First-principles data

Crystal, Symmetry, System, Theory, Remark, Result
Hf2S3Se, -, 2D sheet, DFT (PBEsol), -, calculated smallest direct gap 0.804 eV
β-silver orthovanadate, -, 4 GPa, AM05, -, calculated smallest direct gap 0.695 eV
rhombohedral Ta4ZrCN4, #160, 7.5 GPa, DFT (r2SCAN), doubtful, lattice constant c 38.38 Å
orthorhombic Nb3WO8, #65, -, DFT (PBEsol), -, energy of formation -2.43 eV/atom
trigonal NbMoS4, #164, -1.6% isotropic strain within the (0001) plane, optB88-vdW, "doubtful: the average over energy may be far from the value at the Fermi level itself, and can even change the other way", density of states within about 0.4 eV of the Fermi level 0.353 states/eV per atom
cinnabar-type mercury selenide, -, -, rev-vdW-DF2, -, lowest optical phonon at the zone centre (negative if imaginary) 26.39 cm⁻¹
tetragonal PZT 50/50, #99, -, MACE-MPA-0+D3(BJ) (machine-learned potential), -, volume 14.0 Å³/atom
Ga2PAs, P3m1, "+1.6% uniaxial strain along [0001], other dimensions held", GFN1-xTB (tight binding), -, "energy relative to the unstrained cell 2.385 meV/atom; uniaxial stress, positive in tension 2.017 GPa"